crystal; symmetry; system; functional; remark; ΔE_sub [eV]
Ga5AlN5As; Cm; P substituting for N (site 3 of 5), 1 in 15; r2SCAN+D4; -; 1.74
tetragonal Pb7SnS8; I4/mmm, tetragonal; Ag incorporated on the Pb sublattice (site 1 of 2), 1 in 14; PET-OMAD-S (machine-learned potential); -; 1.17
rhombohedral Sr2PdZnAl6; R-3, rhombohedral; Pb incorporated on the Al sublattice, 1 in 24; PET-MAD-S 1.6 (machine-learned potential); -; 0.58
monoclinic In5Al3P7Sb; Pm, monoclinic; N incorporated on the P sublattice (site 7 of 7), 1 in 14; r2SCAN; -; 1.23
HfSSe; P1; Sb substituting for Se (site 1 of 5), 1 in 10; PET-OMat-S+D3(BJ) (machine-learned potential); -; 2.62
monoclinic LaSc3Al8; Cm, monoclinic; Mg incorporated on the Sc sublattice (next to 12 Al, 3 La and 1 Sc), 1 in 9; rev-vdW-DF2; doubtful: it includes the strain energy of another functional's geometry; 1.06
Ti2Si3Nb2C7; Cm; Mo substituting for Nb (site 2 of 2), 1 in 6; HSE06; doubtful: it includes the strain energy of another functional's geometry; 1.18
ScO2; C2/m; Se substituting for O (next to 4 Sc), 1 in 16; MACE-MPA-0+D3(BJ) (machine-learned potential); -; 6.09
L21 NbCo2Al; -; Mo incorporated on the Nb sublattice, 1 in 8; PBEsol; -; 0.91
tetragonal Pd12Ag3Ga; P4/mmm, tetragonal; Cu incorporated on the Ag sublattice (site 1 of 2), 1 in 6; PET-OMat-S (machine-learned potential); -; -0.08
V5S8; C2/m; Ni substituting for V (site 1 of 3), 1 in 10; optB88-vdW; doubtful: it includes the strain energy of another functional's geometry; 1.86
rhombohedral ScIn3GaN5; R3m, rhombohedral; Sn incorporated on the In sublattice (site 1 of 3), 1 in 9; PBEsol; -; 0.29
thortveitite-type scandium pyrogermanate; C2/m, monoclinic; Cr incorporated on the Ge sublattice, 1 in 6; HSE06; -; -0.34
hexagonal WMo4N5; P-6m2, hexagonal; C incorporated on the N sublattice (site 3 of 3), 1 in 20; optPBE-vdW; doubtful: it includes the strain energy of another functional's geometry; -0.16
hexagonal Zr4AuC2As; P-6m2, hexagonal; Mo incorporated on the Zr sublattice (site 2 of 2), 1 in 16; r2SCAN+SOC; doubtful: it includes the strain energy of another functional's geometry; 1.61
orthorhombic MnAlF5; Cmcm, orthorhombic; Ga incorporated on the Al sublattice, 1 in 6; optPBE-vdW; doubtful: it includes the strain energy of another functional's geometry; 4.18
NbRhCu4; F-43m; Ir substituting for Rh, 1 in 4; PBEsol; -; -0.04
tetragonal Mn2Al; I4/mmm, tetragonal; Co incorporated on the Mn sublattice, 1 in 18; PBEsol; -; 0.27
SrB2S4; P2/m; O substituting for S (site 2 of 2), 1 in 16; HSE06; -; -2.34
WC-type hafnium monosulfide; -; P incorporated on the S sublattice, 1 in 18; HSE06; doubtful: it includes the strain energy of another functional's geometry; 0.42
cubic perovskite BaFeO3; -; Sb incorporated on the Fe sublattice, 1 in 7; PBEsol; -; -0.85
Ca2Cu4ZnGe3; P-4m2; Al substituting for Zn, 1 in 4; PET-OMAD-S (machine-learned potential); -; -0.30
ZrSn2S6; P-31m; As substituting for S, 1 in 18; MACE-MPA-0+D3(BJ) (machine-learned potential); -; 1.78
hexagonal WMo2CrN4; P-6m2, hexagonal; O incorporated on the N sublattice (next to 3 Mo and 3 W), 1 in 16; HSE06; doubtful: the cells may differ in a second way, such as a distortion that only some of them made, so their differences needn't come from the stated change; -0.37
tetragonal Ta2Pd9Te; P4/mmm, tetragonal; vanadium incorporated on the Ta sublattice, 1 in 4; r2SCAN; -; 0.45
tetragonal La2AsSe; I4_1/amd, tetragonal; Sb incorporated on the As sublattice, 1 in 8; LDA; doubtful: it includes the strain energy of another functional's geometry; 0.88
hexagonal calcium iridate; P6_322, hexagonal; Cr incorporated on the Ir sublattice, 1 in 6; PBEsol; doubtful; -3.97
orthorhombic BaCu2Ga5; Immm, orthorhombic; Co incorporated on the Cu sublattice, 1 in 8; HSE06; -; 0.38
Sc2Pd5Al; Pbam; La substituting for Sc, 1 in 8; PBEsol; -; 1.16
hexagonal LaPt4Zn6; P-6m2, hexagonal; Au incorporated on the Zn sublattice (11-fold site), 1 in 18; GAM; doubtful: it includes the strain energy of another functional's geometry; 0.56
GaAlSb2; C222; As substituting for Sb, 1 in 16; PET-OMat-S (machine-learned potential); -; -0.09
rhombohedral GeSi7; R3m, rhombohedral; Sb incorporated on the Si sublattice (site 12 of 14), 1 in 42; HSE06; -; 1.18